[PBEsol] AsKSr [P4/nmm] (remark: without LO-TO splitting): highest phonon wavenumber at q = 0 (without LO–TO splitting) = 159 cm⁻¹
[PBEsol] Mo2OsTe4 [P-1] (remark: without LO-TO splitting): highest phonon wavenumber at q = 0 (without LO–TO splitting) = 289 cm⁻¹
[MACE-MPA-0 (machine-learned potential)] Sc2CoAl [P4/mmm] (remark: without LO-TO splitting): highest phonon wavenumber at q = 0 (without LO–TO splitting) = 259 cm⁻¹
[rVV10] AgSe2Y [R-3m] (remark: without LO-TO splitting): highest phonon wavenumber at q = 0 (without LO–TO splitting) = 174 cm⁻¹
[PBEsol] FeNi [Pm-3m] (remark: without LO-TO splitting): highest phonon wavenumber at q = 0 (without LO–TO splitting) = 221 cm⁻¹
[PBEsol] Bi5S4Si [I4/m] (remark: without LO-TO splitting): highest phonon wavenumber at q = 0 (without LO–TO splitting) = 244 cm⁻¹
[PBEsol] MgZr3P [Pm-3m] (remark: without LO-TO splitting): highest phonon wavenumber at q = 0 (without LO–TO splitting) = 510 cm⁻¹
[MACE-MPA-0 (machine-learned potential)] Cd6SSeTe4 [P3m1] (remark: without LO-TO splitting): highest phonon wavenumber at q = 0 (without LO–TO splitting) = 241 cm⁻¹
[PET-OMat-S (machine-learned potential)] Al4Fe2Mn [R-3m] (remark: not the ground state; without LO-TO splitting): highest phonon wavenumber at q = 0 (without LO–TO splitting) = 377 cm⁻¹
[MACE-MPA-0 (machine-learned potential)] Mg5P4Sr [P-3m1] (remark: without LO-TO splitting): highest phonon wavenumber at q = 0 (without LO–TO splitting) = 321 cm⁻¹
[HSE12s] Al4In2LuY [P4/mmm] (remark: without LO-TO splitting): highest phonon wavenumber at q = 0 (without LO–TO splitting) = 275 cm⁻¹
[PET-OMAD-S (machine-learned potential)] AsCdKNaSbZn [P3m1] (remark: without LO-TO splitting): highest phonon wavenumber at q = 0 (without LO–TO splitting) = 210 cm⁻¹
[PET-OMAD-S (machine-learned potential)] Ge2MoTi2 [P4/mbm] (remark: without LO-TO splitting): highest phonon wavenumber at q = 0 (without LO–TO splitting) = 340 cm⁻¹
[PBEsol] HgSSeZn [P3m1], -4.5% biaxial strain in (10-10), no Poisson relaxation (remark: without LO-TO splitting): highest phonon wavenumber at q = 0 (without LO–TO splitting) = 343 cm⁻¹
[PET-MAD-S 1.6 (machine-learned potential)] HfInZr4 [Cmmm] (remark: without LO-TO splitting): highest phonon wavenumber at q = 0 (without LO–TO splitting) = 176 cm⁻¹
[SevenNet-0 (machine-learned potential)] FeCuGa2 [P4/mmm] (remark: without LO-TO splitting): highest phonon wavenumber at q = 0 (without LO–TO splitting) = 213 cm⁻¹
[PET-OMat-S (machine-learned potential)] CoNi6W [Fmmm] (remark: without LO-TO splitting): highest phonon wavenumber at q = 0 (without LO–TO splitting) = 272 cm⁻¹
[PET-OMat-S (machine-learned potential)] CoNi4Pd3 [I4/mmm] (remark: without LO-TO splitting): highest phonon wavenumber at q = 0 (without LO–TO splitting) = 251 cm⁻¹
[PET-OMat-S (machine-learned potential)] Co5Mn3Pt2 [P3m1] (remark: without LO-TO splitting): highest phonon wavenumber at q = 0 (without LO–TO splitting) = 283 cm⁻¹
[HSE12] AgAlScZn [F-43m] (remark: without LO-TO splitting): highest phonon wavenumber at q = 0 (without LO–TO splitting) = 241 cm⁻¹
[MACE-MPA-0 (machine-learned potential)] GaOs2W [P4/mmm] (remark: without LO-TO splitting): highest phonon wavenumber at q = 0 (without LO–TO splitting) = 198 cm⁻¹
[SevenNet-0+D3(BJ) (machine-learned potential)] O8SiSnTi2 [Imm2] (remark: without LO-TO splitting): highest phonon wavenumber at q = 0 (without LO–TO splitting) = 805 cm⁻¹
[PET-OMat-S (machine-learned potential)] IrSn8 [P-62m] (remark: without LO-TO splitting): highest phonon wavenumber at q = 0 (without LO–TO splitting) = 144 cm⁻¹
[PBEsol] Ge4Li3Rh8Zn [I4/mmm] (remark: without LO-TO splitting): highest phonon wavenumber at q = 0 (without LO–TO splitting) = 446 cm⁻¹